vdW-DF-cx run on RuIr4Co3 (space group P4/mmm), (110) surface, 3.7 Å film finished: DOS near EF (about ±0.2 eV) = 2.041 states/eV per atom, near-EF spin polarization = -16.48 %, largest on-site spin moment = 1.588 μ_B
LDA run on tetragonal Ti₂VCN₂(110) (space group I4/mmm, #139), film thickness 8.3 Å finished: DOS near EF (about ±0.2 eV) = 0.496 states/eV per atom
PBEsol run on AgCuSb (space group I4/mmm), (100) surface, 4.2 Å film finished: DOS near EF (about ±0.2 eV) = 0.349 states/eV per atom
r2SCAN run on trigonal Y₃Sb₂S (space group P3̄m1, #164) finished: DOS near EF (about ±0.2 eV) = 0.277 states/eV per atom
r2SCAN run on ScNi2Al (space group Fm-3m) finished: DOS near EF (about ±0.2 eV) = 0.555 states/eV per atom, ⟨vF⟩ = 5.127 10⁵ m/s
r2SCAN run on trigonal RuIr₂Co₂(101̄0) (space group P3̄m1, #164), film thickness 6.9 Å (remark: doubtful) finished: DOS near EF (about ±0.2 eV) = 0.936 states/eV per atom, near-EF spin polarization = -19.00 %, largest on-site spin moment = 2.110 μ_B
r²SCAN+rVV10 run on trigonal AgMnSe₂ (space group P3̄m1, #164) finished: DOS near EF (about ±0.2 eV) = 0.353 states/eV per atom, ⟨vF⟩ = 4.082 10⁵ m/s, near-EF spin polarization = 99.24 %, largest on-site spin moment = 4.147 μ_B
HSE06 run on tetragonal Ti₂PtSi₂(100) (space group P4/mbm, #127), film thickness 12.4 Å finished: DOS near EF (about ±0.2 eV) = 0.406 states/eV per atom
r2SCAN run on Ca₂Cu₂Ga, slab cut parallel to the (100) plane, ~8 Å thick, outermost Ca replaced by Ba finished: DOS near EF (about ±0.2 eV) = 0.638 states/eV per atom
r²SCAN+D3(BJ)-ATM run on hexagonal SrAuBi (space group P6̄m2, #187) finished: DOS near EF (about ±0.2 eV) = 0.224 states/eV per atom, ⟨vF⟩ = 3.971 10⁵ m/s
PBEsol run on orthorhombic Y₃GaSe₂(010) (space group Immm, #71), film thickness 14.4 Å finished: DOS near EF (about ±0.2 eV) = 0.291 states/eV per atom
r²SCAN+rVV10 run on Mg6Si2N (space group Fm-3m), (111) surface, 19.5 Å film finished: DOS near EF (about ±0.2 eV) = 0.301 states/eV per atom
HISS run on trigonal Hf₃NbAl₂C₂(112̄0) (space group P3m1, #156), film thickness 6.4 Å finished: DOS near EF (about ±0.2 eV) = 0.387 states/eV per atom
HSE06 run on orthorhombic MgY₆Ru₅(001) (space group Immm, #71), film thickness 14.4 Å finished: DOS near EF (about ±0.2 eV) = 0.562 states/eV per atom
r2SCAN run on orthorhombic Au₃Sb₂(010) (space group Pbam, #55), film thickness 8.4 Å finished: DOS near EF (about ±0.2 eV) = 0.407 states/eV per atom
HSE06 run on ScRh4 (space group I4/m), (110) surface, 8.6 Å film finished: DOS near EF (about ±0.2 eV) = 0.759 states/eV per atom
r2SCAN run on trigonal Pt₃Bi₄Te₂(101̄0) (space group P31m, #157), film thickness 6.1 Å finished: DOS near EF (about ±0.2 eV) = 0.474 states/eV per atom
r2SCAN run on tetragonal AuCu₈(100) (space group I4/mmm, #139), film thickness 11.6 Å finished: DOS near EF (about ±0.2 eV) = 0.280 states/eV per atom
PBEsol run on tetragonal FeCo₃Ga₂ (space group P4/mmm, #123) finished: DOS near EF (about ±0.2 eV) = 0.462 states/eV per atom, near-EF spin polarization = 14.40 %, largest on-site spin moment = 2.815 μ_B
vdW-DF-C09 run on Mg3La3IrPd2 (space group P-62m), (10-10) surface, 19.4 Å film finished: DOS near EF (about ±0.2 eV) = 0.723 states/eV per atom
r²SCAN+rVV10 run on rhombohedral SrAl(112̄0) (space group R3̄m, #166), film thickness 4.5 Å finished: DOS near EF (about ±0.2 eV) = 1.029 states/eV per atom
r2SCAN run on tetragonal Y₂IrIn(110) (space group P4/mmm, #123), film thickness 9.7 Å finished: DOS near EF (about ±0.2 eV) = 0.635 states/eV per atom
r2SCAN run on tetragonal Ni₅CuAl₄(101) (space group P4/mmm, #123), film thickness 11.3 Å finished: DOS near EF (about ±0.2 eV) = 0.519 states/eV per atom
HISS run on tetragonal SrMgIn₃(100) (space group I4̄m2, #119), film thickness 4.7 Å (remark: doubtful) finished: DOS near EF (about ±0.2 eV) = 0.289 states/eV per atom
r2SCAN run on tetragonal BaPt₂Zn₂(100) (space group I4/mmm, #139), film thickness 8.6 Å finished: DOS near EF (about ±0.2 eV) = 0.410 states/eV per atom
r²SCAN+SOC run on tetragonal SrMgAg₅ (space group I4̄m2, #119) finished: DOS near EF (about ±0.2 eV) = 0.369 states/eV per atom
PBEsol run on Zr2Ge (space group P4/nmm) finished: DOS near EF (about ±0.2 eV) = 0.612 states/eV per atom, GH = 62.13 GPa, polycrystalline Young's modulus (Hill) = 159.9 GPa, second-order elastic constant C11 = 167.9 GPa, second-order elastic constant C12 = 119.2 GPa, second-order elastic constant C13 = 69.79 GPa
PBEsol run on tetragonal Ta₆WMo(100) (space group I4/mmm, #139), film thickness 9.1 Å finished: DOS near EF (about ±0.2 eV) = 0.959 states/eV per atom
PBEsol run on Ni2AuIn2 (space group P4/mbm), (100) surface, 6.9 Å film finished: DOS near EF (about ±0.2 eV) = 0.659 states/eV per atom
optPBE-vdW run on Mg₂YAg, slab cut parallel to the (110) plane, with a thickness of about 7 Å finished: DOS near EF (about ±0.2 eV) = 0.896 states/eV per atom
HSE12 run on tetragonal Cu₈Si(100) (space group I4/mmm, #139), film thickness 15.0 Å finished: DOS near EF (about ±0.2 eV) = 0.213 states/eV per atom
HSE06 run on monoclinic FeAs₄(001) (space group C2/m, #12), film thickness 18.6 Å finished: DOS near EF (about ±0.2 eV) = 0.147 states/eV per atom